Compound; Case; Functional; Remark; Removal energy (at the easiest site found, with any ligands taken from the surface) [eV]
initially bare Si(100), with buckled dimers (p(2×2)), after adsorbing 16.9 F per nm²; removal of one surface atom as SiF2(g), 1.18 nm² cell; r²SCAN+rVV10; "not checked against measurements; a rebuilt layer, which a real surface needn't reach; an upper bound"; 2.16